tetragonal Co2PdGeSi2 in P4/mmm, at a pressure of 6 GPa / PBEsol+SOC / net magnetization: 0.2 μ_B/atom
orthorhombic magnesium cadmium mercury selenide MgCdHg2Se4 in Pmm2 / PBEsol+D3(BJ) (remark: doubtful: it includes the strain energy of another functional's geometry) / formation enthalpy: -0.4 eV/atom
L12 TiPt3, -1% [110] uniaxial strain / vdW-DF3-opt2 / theoretical electronic band gap: 0.0 eV
MnGe in P213 / DFT-r2SCAN / net magnetization: 1.3 μ_B/atom [lab value: saturation moment per atom = 0.95 μB (B20, in a saturating field, 5 K, approximate; field-induced technical saturation above about 13 T, helimagnet, magnetization curves)]
rhombohedral SbScSeTe2 in R3m / r2SCAN+D3(BJ) / mean atomic volume: 29 Å³ per atom
rhombohedral LaClAt2 in R3m / HSE06+D3 / theoretical minimum direct band gap: 2.992 eV / directionally averaged hole effective mass (harmonic mean): 0.543 m₀
triclinic CH3N3O2Se in P-1, at a pressure of 6 GPa / PET-OMat-S+D3(BJ) (machine-learned potential) / lowest zone-center optical phonon frequency (negative if imaginary): 73.23 cm^-1
monoclinic yttrium copper oxide Y4CuO7 in C2/m / DFT-PBEsol / electronic DOS in a window of about ±0.4 eV centered on the Fermi energy: 0.065 states/eV per atom / G_Hill: 56.60 GPa / modulus of elasticity (Hill average): 149.9 GPa / ν (Hill average): 0.324 / speed of sound (longitudinal, polycrystalline): 6.118 km s⁻¹ / polycrystalline transverse sound velocity: 3.119 km s⁻¹